Simulation summary

Task: estimate the transition-state theory on optB88-vdW//r2SCAN+rVV10 (no better than guessing on published processes) result for the initial uptake of HfCl4 after the inhibitor aniline (100 Pa; a layer with a one-molecule gap in each cell wherever it stays) on wurtzite CoO(0001) with 5.7 bridging OH per nm² (a model of cobalt's native oxide) versus amorphous SiO2 with 4.1 OH per nm² (precursor partial pressure 10 Pa) (remark: r2SCAN+rVV10 missed its lab check on sticking probabilities; first steps on ideal surfaces, not a film's selectivity; one patch of a glass that a learned potential made; the slab has a lower form; this approach missed its lab check on selectivity; this method nearly closes the oxide's gap; uptake on oxidised Co may be too high).
Answer: log10 of the uptake rate ratio, surface-oxidized Co versus SiO2, 150 °C 0.0